Simulation summary

compound	symmetry	system	functional	remark	ionization energy [eV]
Sb4SSeTe4	Cm, No. 8	sheet, 2 ML	PBE0@PBE	doubtful	5.83
InGaAsBi	R3m	(11-20) surface, 6.6 Å film	DFT-PBEsol	-	4.48
Sr2ZrTiO6(100) surface	I4/m, No. 87	d_slab = 8.4 Å	LDA+U	-	6.10
ordered GeSe0.75S0.25	-	sheet	HSEsol	-	4.55